TeAsCl, O substituting for Cl in a sheet, 1 in 12 by r2SCAN meta-GGA (remark: doubtful) → WF 5.39 eV
Ta₇W₅ (Cmmm, No. 65), neutral vacancy on the tantalum sublattice (next to 7 Ta and 7 W), 24-atom cell, W-rich by mBEEF (remark: doubtful: it includes the strain energy of another functional's geometry) → energy of formation 4.28 eV